Simulation summary

When Rb₂S₂Te (space group Cmc2₁) is calculated with HSE06, the theoretical band gap is 1.96 eV.
When Ag₂Br₆GeSn (space group R3) (-4.5% [0001] uniaxial strain) is calculated with r2SCAN (remark: without LO-TO splitting), the highest zone-center phonon is 199 cm-1.
We ran PBEsol on AlInPd₂Pt₂Ti₂ (space group P4̄m2) and found that its bulk modulus is 179 GPa.
When Ca₂OSnSr (space group P4/mmm) is calculated with PBEsol, the shear modulus (Hill average) is 44.41 GPa, the Young's modulus (Hill average) is 105.2 GPa, the elastic constant C11 is 103.0 GPa, the elastic constant C12 is 37.84 GPa, the elastic constant C13 is 24.78 GPa and the elastic constant C33 is 118.7 GPa.
When NaLaRuH6 (space group F-43m) is calculated with r2SCAN+SOC, the theoretical smallest direct gap is 2.751 eV.
We ran r2SCAN on Zr4WCr (space group P4/mmm) (on the lattice of Ta4WCr) and found that its density of states within about 0.2 eV of the Fermi level is 1.128 states/eV per atom, its spin polarisation near the Fermi level is -10.73 % and its largest spin moment on one atom is 1.565 μB.
We ran HSE06 on Ca₄MgTe₅ (space group Immm) (biaxially strained by -1% in the (001) plane) and found that its theoretical band gap is 2.35 eV.
We ran SevenNet-0+D3(BJ) (machine-learned potential) on Rb3Cl2Br (space group P-3m1) and found that its bulk modulus is 14 GPa.
When Mo₂Pb₃Sb (space group Fmm2) (cell parameters taken from Mo₂Sn₃Sb) is calculated with HSE06, the lowest optical phonon at the zone centre (negative if imaginary) is 85.00 cm⁻¹.
When half-Heusler GePdZr (space group F4̄3m) is calculated with SevenNet-0+D3(BJ) (machine-learned potential), the longitudinal speed of sound in a polycrystal is 4.577 km/s, the transverse speed of sound in a polycrystal is 1.511 km/s and the elastic Debye temperature is 191.9 K.
We ran LDA on CdI2-type NiO₂ (-1.6% [11̄00] uniaxial strain) (remark: doubtful: it relaxed to a cell whose proportions differ from the given one's by over 8%) and found that its energy relative to the unstrained cell is 2.611 meV/atom and its uniaxial stress, positive in tension is -5.535 GPa.
When TiSnPtS6 (space group R3) (+2.4% biaxial strain in the (0001) plane, other dimensions held) is calculated with HSE06+D3(BJ) (remark: without LO-TO splitting), the highest zone-center phonon is 334 cm-1.
When F₃KLi₂ (space group Immm) is calculated with r2SCAN, the volume is 11.4 Å³/atom.
When Sc3In2Al2N7 (space group R-3m) is calculated with HSE06, the theoretical band gap is 1.75 eV.
We ran PBEsol+DMFT on Fe₂MnPb₃ (space group Cmmm) and found that its theoretical band gap is 0.00 eV.
We ran r2SCAN on Hg₇SeTe₆ (space group R3m) (remark: without LO-TO splitting) and found that its highest zone-center phonon is 158 cm-1.